Computed values

CoLiNa$_2$H$_6$ (P$\bar{3}$m1, No. 164) by MACE-MPA-0 (machine-learned potential) -> volume 11 Å³ per atom
Ag$_4$Sr$_3$Si$_2$ (C2/m, No. 12) by r2SCAN meta-GGA -> density of states within about 0.2 eV of the Fermi level 0.450 states/eV per atom
La$_5$As$_4$Bi (R$\bar{3}$m, No. 166) by MS0 (remark: doubtful: it includes the strain energy of another functional's geometry) -> formation energy -1.6 eV per atom
CrMo$_8$ (I4/mmm, No. 139) by HSE12s -> computed band gap 0.0 eV